compound	symmetry	system	theory	remark	E_form [eV atom⁻¹]
Zr6O3N	R32	R32 order with 0% unlike pairs	PBEsol	-	-2.11
IrRh2Co2Ni3	Fmmm	-	r2SCAN	doubtful: it includes the strain energy of another functional's geometry	0.01
TiSn3TeS7	Pm	-	MACE-MPA-0 (machine-learned potential)	doubtful: it includes the strain energy of another functional's geometry	-0.53
tetragonal RbAgC2	P4/mmm, no. 123	-	rSCAN	-	0.29